Calculated properties

Formula; System; Theory; Remark; Result
V_O defect in amorphous Ga-Zn oxide, Ga/Zn = 1/1; S2 (162-atom structural model); HSE06 + transition-state theory with r2SCAN prefactors; "a learned potential made the glass; not checked against measurements; corrected for the glass's own relaxation"; "effective activation energy of defect diffusion, charge state +2, 100 to 400 °C 1.75 eV; log10 of the Arrhenius prefactor of the diffusivity in cm²/s for charge +2 between 100 and 400 °C -2.1"
hydrogen interstitial (H_i) in low-density amorphous InGaZnO4, density 4.75 g/cc; S4 (168-atom structural model); HISS + transition-state theory with r2SCAN prefactors; "a learned potential made the glass; the activation energy is too high, to judge by measurements"; "effective activation energy of defect diffusion, charge state +1, 100 to 400 °C 1.50 eV; log10 of the Arrhenius prefactor of the diffusivity in cm²/s for charge +1 between 100 and 400 °C -1.8"
a-In-Ga-O (In:Ga = 1:1) containing an H_i defect; sample-averaged; HSE06 (relaxed in HSE06) + transition-state theory with r2SCAN prefactors; "a learned potential made the glass; the activation energy is too high, to judge by measurements"; effective activation energy of defect diffusion, charge state +1, 100 to 400 °C 1.43 eV
an O vacancy in amorphous In-Ga-Zn oxide (In:Ga:Zn = 1:1:2); 162-atom sample no. 5; DD-PBE0 + transition-state theory with r2SCAN prefactors; "a learned potential made the glass; not checked against measurements"; "effective activation energy of defect diffusion, charge state +2, 100 to 400 °C 1.27 eV; log10 of the Arrhenius prefactor of the diffusivity in cm²/s for charge +2 between 100 and 400 °C -1.6"
missing oxygen atom in amorphous In-Ga-Zn oxide with In, Ga and Zn in the atomic ratio 2:1:2; S6 (161-atom structural model); HSE06 (relaxed in HSE06) + transition-state theory with r2SCAN prefactors; "a learned potential made the glass; not checked against measurements; the highest saddle's energy is only estimated; corrected for the glass's own relaxation"; "effective activation energy of defect diffusion, charge state +2, 100 to 400 °C 1.64 eV; log10 of the Arrhenius prefactor of the diffusivity in cm²/s for charge +2 between 100 and 400 °C -1.7"
missing oxygen atom in amorphous In-Ga-Zn oxide with In, Ga and Zn in the atomic ratio 3:2:1; S4 (174-atom structural model); HSE06 + transition-state theory with r2SCAN prefactors; "a learned potential made the glass; not checked against measurements; corrected for the glass's own relaxation; a lower path may be missing"; "effective activation energy of defect diffusion, charge state +2, 100 to 400 °C 1.58 eV; log10 of the Arrhenius prefactor of the diffusivity in cm²/s for charge +2 between 100 and 400 °C -1.1"
missing oxygen atom in amorphous In-Ga-Zn oxide with In, Ga and Zn in the atomic ratio 2:3:1; S4 (174-atom structural model); r2SCAN + transition-state theory; "a learned potential made the glass; not checked against measurements; corrected for the glass's own relaxation"; "effective activation energy of defect diffusion, charge state +2, 100 to 400 °C 1.35 eV; log10 of the Arrhenius prefactor of the diffusivity in cm²/s for charge +2 between 100 and 400 °C -0.5"
a-In-Ga-O (In:Ga = 1:5) containing an H_i defect; S4 (180-atom structural model); HISS + transition-state theory with r2SCAN prefactors; "a learned potential made the glass; the activation energy is too high, to judge by measurements"; "effective activation energy of defect diffusion, charge state +1, 100 to 400 °C 1.44 eV; log10 of the Arrhenius prefactor of the diffusivity in cm²/s for charge +1 between 100 and 400 °C -1.0"
hydrogen interstitial (H_i) in a-In-Ga-Zn-O with In:Ga:Zn = 4:1:1; S4 (174-atom structural model); r2SCAN + transition-state theory; "a learned potential made the glass; the activation energy is too high, to judge by measurements"; "effective activation energy of defect diffusion, charge state +1, 100 to 400 °C 1.39 eV; log10 of the Arrhenius prefactor of the diffusivity in cm²/s for charge +1 between 100 and 400 °C -0.7"
V_O defect in amorphous In-Zn oxide, In/Zn = 1/2; S3 (156-atom structural model); HSE06 (relaxed in HSE06) + transition-state theory with r2SCAN prefactors; "a learned potential made the glass; not checked against measurements"; "effective activation energy of defect diffusion, charge state +2, 100 to 400 °C 1.28 eV; log10 of the Arrhenius prefactor of the diffusivity in cm²/s for charge +2 between 100 and 400 °C -2.0"
missing oxygen atom in amorphous In-Ga-Zn oxide with In, Ga and Zn in the atomic ratio 3:1:2; S4 (168-atom structural model); HSE06 (relaxed in HSE06) + transition-state theory with r2SCAN prefactors; "a learned potential made the glass; not checked against measurements; corrected for the glass's own relaxation"; "effective activation energy of defect diffusion, charge state +2, 100 to 400 °C 1.75 eV; log10 of the Arrhenius prefactor of the diffusivity in cm²/s for charge +2 between 100 and 400 °C -0.4"
a-In-Ga-O (In:Ga = 1:2) containing an H_i defect; S2 (180-atom structural model); HSE06 (relaxed in HSE06) + transition-state theory with r2SCAN prefactors; "a learned potential made the glass; the activation energy is too high, to judge by measurements"; "effective activation energy of defect diffusion, charge state +1, 100 to 400 °C 1.26 eV; log10 of the Arrhenius prefactor of the diffusivity in cm²/s for charge +1 between 100 and 400 °C -1.4"
V_O defect in amorphous In-Zn oxide, In/Zn = 1/3; S6 (153-atom structural model); HISS + transition-state theory with r2SCAN prefactors; "a learned potential made the glass; not checked against measurements; corrected for the glass's own relaxation"; "effective activation energy of defect diffusion, charge state +2, 100 to 400 °C 1.54 eV; log10 of the Arrhenius prefactor of the diffusivity in cm²/s for charge +2 between 100 and 400 °C 0.1"
hydrogen interstitial (H_i) in a-In-Ga-Zn-O with In:Ga:Zn = 2:1:3; S4 (162-atom structural model); DD-PBE0 + transition-state theory with r2SCAN prefactors; "a learned potential made the glass; the activation energy is too high, to judge by measurements; the highest saddle's energy is only estimated"; "effective activation energy of defect diffusion, charge state +1, 100 to 400 °C 1.23 eV; log10 of the Arrhenius prefactor of the diffusivity in cm²/s for charge +1 between 100 and 400 °C -1.3"
an O vacancy in amorphous In2O3; 180-atom sample no. 6; HISS + transition-state theory with r2SCAN prefactors; "a learned potential made the glass; not checked against measurements; corrected for the glass's own relaxation"; "effective activation energy of defect diffusion, charge state +2, 100 to 400 °C 1.18 eV; log10 of the Arrhenius prefactor of the diffusivity in cm²/s for charge +2 between 100 and 400 °C -1.4"
an O vacancy in amorphous Ga-Zn oxide (Ga:Zn = 2:1); 168-atom sample no. 5; HSE06 (relaxed in HSE06) + transition-state theory with r2SCAN prefactors; "a learned potential made the glass; not checked against measurements; a lower path may be missing"; "effective activation energy of defect diffusion, charge state +2, 100 to 400 °C 1.35 eV; log10 of the Arrhenius prefactor of the diffusivity in cm²/s for charge +2 between 100 and 400 °C -3.0"
hydrogen interstitial (H_i) in a-In-Ga-Zn-O with In:Ga:Zn = 1:3:2; S7 (168-atom structural model); DD-PBE0 + transition-state theory with r2SCAN prefactors; "a learned potential made the glass; the activation energy is too high, to judge by measurements"; "effective activation energy of defect diffusion, charge state +1, 100 to 400 °C 1.06 eV; log10 of the Arrhenius prefactor of the diffusivity in cm²/s for charge +1 between 100 and 400 °C -1.9"
hydrogen interstitial (H_i) in a-In-Ga-Zn-O with In:Ga:Zn = 1:3:6; S6 (154-atom structural model); r2SCAN + transition-state theory; "a learned potential made the glass; the activation energy is too high, to judge by measurements"; "effective activation energy of defect diffusion, charge state +1, 100 to 400 °C 0.87 eV; log10 of the Arrhenius prefactor of the diffusivity in cm²/s for charge +1 between 100 and 400 °C -1.7"
hydrogen interstitial (H_i) in a-In-Ga-Zn-O with In:Ga:Zn = 10:1:1; sample-averaged; DD-PBE0 + transition-state theory with r2SCAN prefactors; "a learned potential made the glass; the activation energy is too high, to judge by measurements"; effective activation energy of defect diffusion, charge state +1, 100 to 400 °C 1.43 eV
hydrogen interstitial (H_i) in a-In-Ga-Zn-O with In:Ga:Zn = 5:1:6; S2 (162-atom structural model); HSE06 + transition-state theory with r2SCAN prefactors; "a learned potential made the glass; the activation energy is too high, to judge by measurements"; "effective activation energy of defect diffusion, charge state +1, 100 to 400 °C 0.87 eV; log10 of the Arrhenius prefactor of the diffusivity in cm²/s for charge +1 between 100 and 400 °C -2.5"
hydrogen interstitial (H_i) in a-In-Ga-Zn-O with In:Ga:Zn = 1:4:1; S4 (174-atom structural model); HISS + transition-state theory with r2SCAN prefactors; "a learned potential made the glass; the activation energy is too high, to judge by measurements"; "effective activation energy of defect diffusion, charge state +1, 100 to 400 °C 1.62 eV; log10 of the Arrhenius prefactor of the diffusivity in cm²/s for charge +1 between 100 and 400 °C -2.5"
a-Ga-Zn-O (Ga:Zn = 5:1) containing an H_i defect; sample-averaged; HSE06 (relaxed in HSE06) + transition-state theory with r2SCAN prefactors; "a learned potential made the glass; the activation energy is too high, to judge by measurements"; effective activation energy of defect diffusion, charge state +1, 100 to 400 °C 1.34 eV
missing oxygen atom in amorphous In-Ga-Zn oxide with In, Ga and Zn in the atomic ratio 2:1:1; S1 (171-atom structural model); r2SCAN + transition-state theory; "a learned potential made the glass; not checked against measurements; corrected for the glass's own relaxation"; "effective activation energy of defect diffusion, charge state +2, 100 to 400 °C 1.47 eV; log10 of the Arrhenius prefactor of the diffusivity in cm²/s for charge +2 between 100 and 400 °C -0.9"
an O vacancy in amorphous Ga2O3; 180-atom sample no. 7; HSE06 + transition-state theory with r2SCAN prefactors; "a learned potential made the glass; not checked against measurements; corrected for the glass's own relaxation"; "effective activation energy of defect diffusion, charge state +2, 100 to 400 °C 1.55 eV; log10 of the Arrhenius prefactor of the diffusivity in cm²/s for charge +2 between 100 and 400 °C -1.0"